the gas-phase silylation RuCl4 + SiH2Cl2 → Ru(SiHCl2)Cl3 + HCl by ωB97X-D3(BJ) -> H-Si distance (reacting bond in the second reactant) 1.47 Å, H-Si Mayer bond order (reacting bond in the second reactant) 0.94